Simulation summary

| compound | case | method | remark | shortest interfacial F-O bond, adsorbate F to substrate O [Å] | shortest O-H···F hydrogen bond length, from surface H to acceptor F [Å] |
|---|---|---|---|---|---|
| atomic F adsorbed on hydroxylated α-Al2O3(0001), with 15.3 bridging OH per nm² | 0.73/nm² coverage | r2SCAN+rVV10 | at best metastable, as a reacted form is lower in r2SCAN+rVV10 | 2.05 | 1.81 |